At the PBEsol level, the (101) surface of titanium nickel germanide (Ti4NiGe3) (space group I4/mcm, No. 140) (t_film = 11.0 Å) shows a work function of 4.12 eV.
According to HISS, the (100) intermetallic BaIn3Bi surface (space group I4mm, No. 107) (t_film = 7.3 Å) (remark: doubtful: the cells may differ in a second way, such as a distortion that only some of them made, so their differences needn't come from the stated change) has a work function of 3.65 eV.